First-principles data

| crystal | symmetry | case | functional | remark | result |
|---|---|---|---|---|---|
| TiNiGe | P-6m2 | - | hybrid DFT (HSE06) | - | lowest zone-center optical phonon frequency (negative if imaginary) 119.8 cm⁻¹ |
| orthorhombic NaTaO3 | Pnma | - | DFT-PBEsol | - | lowest zone-center optical phonon frequency (negative if imaginary) 60.61 cm⁻¹; relative permittivity εr (electronic contribution, averaged over directions) 5.340; directionally averaged long-wavelength refractive index 2.311 |
| Nb2AuAl | I4/mmm | - | PET-MAD-S 1.6 (machine-learned potential) | - | lowest zone-center optical phonon frequency (negative if imaginary) 106.5 cm⁻¹ |
| Ca3MgSi6 | Pm | - | MACE-MPA-0 (machine-learned potential) | doubtful: it relaxed to a cell whose proportions differ from the given one's by over 8% | lowest zone-center optical phonon frequency (negative if imaginary) 41.09 cm⁻¹ |
| HfSnSe4 | P-3m1 | (0001) in-plane biaxial strain of +2% | rev-vdW-DF2 | - | lowest zone-center optical phonon frequency (negative if imaginary) 20.83 cm⁻¹ |
| Mn5Al2 | R-3m | - | SevenNet-0 (machine-learned potential) | - | lowest zone-center optical phonon frequency (negative if imaginary) 27.30 cm⁻¹ |
| Ti5Co2 | C2/c | - | DFT-PBEsol | - | lowest zone-center optical phonon frequency (negative if imaginary) 47.93 cm⁻¹ |
| ZrLiGe | I4/mmm | - | PET-OMat-S (machine-learned potential) | - | lowest zone-center optical phonon frequency (negative if imaginary) 84.10 cm⁻¹ |
| MgPd5Zn2 | I4/mmm | - | PET-MAD-S 1.6 (machine-learned potential) | - | lowest zone-center optical phonon frequency (negative if imaginary) 104.4 cm⁻¹ |
| RbTlAu2I4 | I222 | - | PET-OMAD-S (machine-learned potential) | - | lowest zone-center optical phonon frequency (negative if imaginary) 19.04 cm⁻¹ |
| Ba2TiSnO6 | P4/mmm | - | DFT-PBEsol | - | lowest zone-center optical phonon frequency (negative if imaginary) -234.3 cm⁻¹; relative permittivity εr (electronic contribution, averaged over directions) 5.488; directionally averaged long-wavelength refractive index 2.343; ne − no -0.031 |
| Hg2Zn2SSe3 | R3m | - | Stillinger-Weber (force field) | - | lowest zone-center optical phonon frequency (negative if imaginary) 36.69 cm⁻¹ |
| orthoenstatite-type magnesium metagermanate | - | biaxially strained by -2.25% in the (001) plane, cell otherwise fixed | rigid-ion Morse (force field) | - | lowest zone-center optical phonon frequency (negative if imaginary) 48.08 cm⁻¹ |
| In2Ga5As5Sb2 | R3m | - | SevenNet-0 (machine-learned potential) | - | lowest zone-center optical phonon frequency (negative if imaginary) 23.43 cm⁻¹ |
| MgSnTe2 | P4/nmm | - | SOGGA | - | lowest zone-center optical phonon frequency (negative if imaginary) 22.42 cm⁻¹; power reflection coefficient at 589 nm 60.66 %; imaginary part of the refractive index at 589 nm 3.957; refractive index at a wavelength of 193 nm 1.111; imaginary part of the refractive index at 193 nm 2.403 |
| LiRhSe2 | P-3m1 | - | DFT-PBEsol | - | lowest zone-center optical phonon frequency (negative if imaginary) 182.3 cm⁻¹ |
| In2S2Se | I41md | - | PET-OMat-S (machine-learned potential) | - | lowest zone-center optical phonon frequency (negative if imaginary) 23.11 cm⁻¹ |
| MgCd4S3Se2 | R3m | - | PET-OMAD-S (machine-learned potential) | - | lowest zone-center optical phonon frequency (negative if imaginary) 24.18 cm⁻¹ |
| Zr3Mo13 | Amm2 | - | PET-MAD-S 1.6 (machine-learned potential) | - | lowest zone-center optical phonon frequency (negative if imaginary) 89.06 cm⁻¹ |
| Ca2Hg3Cu2 | C2/m | - | PET-OMat-S (machine-learned potential) | - | lowest zone-center optical phonon frequency (negative if imaginary) 38.24 cm⁻¹ |
| Fe2AsCl | R3m | - | MACE-MPA-0 (machine-learned potential) | - | lowest zone-center optical phonon frequency (negative if imaginary) 68.62 cm⁻¹ |
| Pd3Au2AgPb2 | Amm2 | - | PET-OMat-S (machine-learned potential) | - | lowest zone-center optical phonon frequency (negative if imaginary) 36.39 cm⁻¹ |
| LaNiAl | P-6m2 | - | optB88-vdW | - | lowest zone-center optical phonon frequency (negative if imaginary) 102.0 cm⁻¹ |
| NaAg3HfS4 | P-43m | - | SOGGA11 | - | lowest zone-center optical phonon frequency (negative if imaginary) 44.60 cm⁻¹ |
| BaPtZn3 | Pm-3m | - | MACE-MPA-0 (machine-learned potential) | - | lowest zone-center optical phonon frequency (negative if imaginary) 36.21 cm⁻¹ |
| Ca2Lu2O5 | P4/mmm | - | DFT-PBEsol | - | lowest zone-center optical phonon frequency (negative if imaginary) -165.6 cm⁻¹; relative permittivity εr (electronic contribution, averaged over directions) 4.442; directionally averaged long-wavelength refractive index 2.108 |
| Nb2W3TiC6 | P4mm | - | PET-OMat-S (machine-learned potential) | - | lowest zone-center optical phonon frequency (negative if imaginary) 71.85 cm⁻¹ |
| Pb5Bi2OSe | P4/mmm | - | MACE-MPA-0 (machine-learned potential) | - | lowest zone-center optical phonon frequency (negative if imaginary) -129.5 cm⁻¹ |
| Pd9AlSn2 | P4/mmm | - | MACE-MPA-0 (machine-learned potential) | - | lowest zone-center optical phonon frequency (negative if imaginary) 63.92 cm⁻¹ |
| TiW2Mo3Co7 | R3m | - | PET-OMat-S (machine-learned potential) | - | lowest zone-center optical phonon frequency (negative if imaginary) 41.85 cm⁻¹ |
| TaPd7 | C2/m | - | SevenNet-l3i5 (machine-learned potential) | - | lowest zone-center optical phonon frequency (negative if imaginary) 79.18 cm⁻¹ |
| C18H10S4 | P-1 | - | r2SCAN+D3(BJ) | - | lowest zone-center optical phonon frequency (negative if imaginary) 42.62 cm⁻¹ |